Computed values

formula	case	method	remark	result
amorphous SiO2 surface bearing 4.1 OH groups per nm²	MoO2Cl2 adsorbed on a full inhibitor layer of (3-aminopropyl)triethoxysilane (bound by APTES + H* → SiC7H18NO2* + C2H6O; 1.4 per nm²), 1.45 nm² supercell	transition-state theory on optB88-vdW//r2SCAN+rVV10	not checked against measurements; one patch of a glass that a learned potential made; the slab has a lower form; with estimated vibrations	Arrhenius activation energy of molecular desorption (400 °C) 0.93 eV; log10 of the rate constant of molecular desorption in s⁻¹ (250 °C) 9.4; log10 of the rate constant of molecular desorption in s⁻¹ (400 °C) 11.4; log10 of the rate constant of molecular desorption in s⁻¹ (550 °C) 12.7
Mo(CH2CHCH2)Cp(CO)2 adsorbed on Mo(110) precovered with 11.4 H per nm²	1.75 nm² cell	optB88-vdW//rev-vdW-DF2	the same calculation in rev-vdW-DF2 missed its lab check on clean surfaces; an adsorbed state may be short-lived	adsorption energy (negative if bound) -3.04 eV